crystal  space group  system  functional  remark  result
HgSnBiAs  I212121  -  DFT-LDA  -  V/N 31.5 Å3/atom
CuGeAsTe  R3m  -  TM  -  calculated energy band gap 0.00 eV
HgZn4SSe4  R3m  -  r2SCAN+SOC  doubtful: it includes the strain energy of another functional's geometry  formation enthalpy -0.73 eV atom⁻¹
Hg2Zn4S3Se3  P3m1  +1% uniaxial strain along [0001]  PET-OMAD-S (machine-learned potential)  -  lowest optical-branch frequency at the BZ center (negative for an imaginary mode) 22.06 cm^-1
SrHfPd2  P4/mmm  -  MACE-MPA-0 (machine-learned potential)  -  second-order elastic constant C44 25.40 GPa; Voigt-Reuss-Hill Poisson ratio ν_VRH 0.288; longitudinal wave speed cL in a polycrystal 3.489 km s⁻¹; polycrystalline transverse sound velocity 1.904 km s⁻¹; Debye temperature from elastic constants 225.5 K
CdPbGeO4  Pmc21  -  HSEsol+SOC  -  V/N 13.5 Å3/atom
SrMg4S5  C2/m  -  r2SCAN meta-GGA  -  cell parameter a 12.60 Å; b 3.794 Å; unit-cell edge length c 9.410 Å; D_calc 2.923 g cm⁻³; mean nearest-neighbour distance 2.590 Å; interaxial angle β in the conventional cell 119.3 °
Y2SbTe  P4/mmm  on the lattice of In2SbTe  DFT (PBEsol)  -  lowest optical-branch frequency at the BZ center (negative for an imaginary mode) 54.70 cm^-1; phonon-limited in-plane resistivity ρab at 300 K 23.64 μΩ-cm; phonon resistivity ρph parallel to c at T = 300 K 19.84 μΩ-cm; electron-phonon mass enhancement parameter λ 0.305; mean free path of electrons at 300 K 8.902 nm
Rh7Ga  Fm-3m  on the lattice of Co7Ga  HSE06 hybrid DFT  -  calculated energy band gap 0.00 eV
Pd3In  Pm-3m  +1.6% uniaxial strain along [110], other dimensions held  DFT (PBEsol)  -  lowest optical-branch frequency at the BZ center (negative for an imaginary mode) 117.5 cm^-1
CuHf3N4  Pm-3m  -  PET-MAD-S 1.6 (machine-learned potential)  -  V/N 11.1 Å3/atom
Ca3NF3  Pm-3m  -  DFT-LDA  -  bulk modulus 91 GPa
zircon-type YVO4  -  -  r2SCAN meta-GGA  -  formation enthalpy -3.34 eV atom⁻¹
CaAuAgGe2  I-4m2  -  DFT (PBEsol)  -  DOS within ~0.2 eV of EF 0.293 states/eV per atom; modulus of rigidity (Hill average) 28.82 GPa; Hill-averaged Young's modulus 77.39 GPa; second-order elastic constant C11 127.6 GPa; second-order elastic constant C12 36.52 GPa; second-order elastic constant C13 70.72 GPa
BSi2As  I-42d  -  MACE-MPA-0 (machine-learned potential)  -  bulk modulus 79 GPa
MgLi2SnS4  I-42m  -  DFT (PBEsol)  -  bulk modulus 40 GPa